Calculated properties

intermetallic Rh₄Ni₅, (100)-cut slab, roughly 8 Å in thickness, a {110} face of the cubic parent, outermost nickel substituted with iron | HSE | calculated VBM–CBM gap 0.00 eV
Zn2Al7 (space group P-31m), (10-10) surface, 16.9 Å film | r²SCAN | calculated VBM–CBM gap 0.00 eV
BeZn₄S₃Te₂ (space group R3m) | LDA | calculated VBM–CBM gap 0.33 eV
intermetallic MgYAl, (101̄0)-cut slab, approximately 9 Å thick | HSE | calculated VBM–CBM gap 0.00 eV